Computed values

Crystal  Symmetry  Case  Theory  Remark  Result
La3C  R-3m  -  OFR2  -  atomic volume 29.5 A^3/atom
AcZn2PN4  I-42m  +2.25% biaxial strain in the (100) plane, other dimensions held  PET-MAD-S 1.6+D3(BJ) (machine-learned potential)  -  strain energy 13.25 meV/atom; mean biaxial stress (tension positive) 7.288 GPa
Ba-Au compound BaAu3  R-3m  -  GGA-PBEsol  without LO-TO splitting  highest-frequency Γ mode without LO–TO splitting 137 1/cm
LaRuSi (lanthanum ruthenium silicide)  P4/nmm  -  SCAN  doubtful: it includes the strain energy of another functional's geometry  enthalpy of formation -0.85 eV per atom
PtCaSiN  P4/nmm  -  HSE  -  C33 264.4 GPa; C44 50.27 GPa; Hill-averaged Poisson ratio 0.301; aggregate compressional wave velocity V_P 5.485 km s⁻¹; transverse sound velocity v_t of the polycrystalline aggregate 2.928 km s⁻¹; Θ_D (elastic) 387.3 K
ordered Sr0.5Ca0.5Bi2O4  Cm  +1.2% isotropic strain within the (100) plane  HSE06+D3(BJ)  -  computed minimum direct band gap 3.851 eV
ordered Sn0.125Si0.875  P-4m2  -  GGA-PBEsol  -  computed band gap 0.16 eV
YSrNO  P4/mmm  same cell size and shape as CaYNO  HSE  -  computed minimum direct band gap 1.150 eV
CoNi5Mg2C2 (cobalt nickel magnesium carbide)  I4/mmm  -  GGA-PBEsol  -  atomic volume 10.7 A^3/atom
Sc-Cd-Ag compound ScCdAg2  P4mm  -  GGA-PBEsol  -  atomic volume 18.7 A^3/atom
Ba2Sc2O5 (barium scandium oxide)  C2/m  -  r²SCAN  -  low-frequency dielectric constant 15.6
InAl3GaPAs4  Cm  -  GGA-PBEsol  -  hole effective mass m_h* harmonically averaged over directions 0.200 m_e; highest zone-center phonon frequency of the computed cell 411.2 1/cm; energy of mixing ΔE_mix (reference states: InAl4PAs4 and InGa4PAs4, both in space group Cm) -0.397 meV/atom